Simulation summary

Ca₃Hf₂O₇ [Cmcm], gap: G0W0 by the Bethe-Salpeter equation (on r2SCAN's bands) => binding energy of the lowest singlet exciton by the Bethe-Salpeter equation 0.476 eV, separation of the lowest singlet from the first that isn't dark 0.000 meV
cubic perovskite potassium magnesium fluoride, gap: G0W0 by the Bethe-Salpeter equation (on r2SCAN's bands) => binding energy of the lowest singlet exciton by the Bethe-Salpeter equation 1.617 eV, height of the first bright exciton above the lowest singlet 0.000 meV, separation of the lowest singlet from the first that isn't dark 0.000 meV, total oscillator strength of the first bright exciton 15.82 per nm³, best-polarised oscillator strength of the first bright exciton 15.8 per nm³, height of the lowest singlet exciton above the lowest triplet 281.6 meV